Calculated properties

GGA-PBEsol predicts that SrCd2TeO6 (R-3) has an average volume per atom of 13.9 Å3/atom.